| Formula | Method | Remark | Formation energy per atom [eV/atom] |
|---|---|---|---|
| a-Ge16As6Te8.6Se69.4 (at.%) | r2SCAN+D3 | a learned potential made the glass | -0.0689 |
| amorphous Ge18S82 | r2SCAN+D3 | a learned potential made the glass | -0.116 |
| a-SiO1.71N0.19 | r2SCAN meta-GGA | a learned potential made the glass | -2.677 |
| a-Ga5Ge6As27S62 (at.%) | r2SCAN+D3 | a learned potential made the glass | -0.183 |
| a-As59Te7.8Se33.2 (at.%) | r2SCAN+D3 | a learned potential made the glass | 0.0446 |
| a-Ga12Ge11.5As24Se52.5 (at.%) | r2SCAN+D3 | a learned potential made the glass | -0.211 |
| a-Si0.88La0.12O1.41N0.35 | r2SCAN meta-GGA | a learned potential made the glass | -2.575 |
| a-As32Te25.8Se42.2 (at.%) | r2SCAN+D3 | a learned potential made the glass | 0.0271 |
| amorphous Al59Si41 oxide | r2SCAN meta-GGA | a learned potential made the glass | -3.016 |
| a-SiO2–Al2O3–La2O3 (89.5 mol% SiO2, 5.5 mol% Al2O3, 5 mol% La2O3) | r2SCAN meta-GGA | a learned potential made the glass | -3.003 |
| amorphous Ge15Si15Sb14Te43.1Se12.9 | r2SCAN+D3 | a learned potential made the glass | -0.0361 |
| a-SiO2–La2O3–Al2O3 (78.8 mol% SiO2, 10.9 mol% La2O3, 10.3 mol% Al2O3) | r2SCAN meta-GGA | a learned potential made the glass | -3.096 |
| a-SiO2–Al2O3–La2O3 (81 mol% SiO2, 11.9 mol% Al2O3, 7.1 mol% La2O3) | r2SCAN meta-GGA | a learned potential made the glass | -3.048 |
| a-Al2O3–SiO2 (51.5 mol% Al2O3, 48.5 mol% SiO2) | r2SCAN meta-GGA | a learned potential made the glass | -3.031 |
| a-Ga6Ge6As24Se64 (at.%) | r2SCAN+D3 | a learned potential made the glass | -0.142 |
| amorphous As21Ge7S72 | r2SCAN+D3 | a learned potential made the glass | -0.0828 |
| a-Si11.5As17Se71.5 (at.%) | r2SCAN+D3 | a learned potential made the glass | -0.135 |
| amorphous Ge33Se56.3Te10.7 | r2SCAN+D3 | a learned potential made the glass | -0.148 |
| a-SiO2–MgO (63.5 mol% SiO2, 36.5 mol% MgO) | r2SCAN meta-GGA | a learned potential made the glass | -2.915 |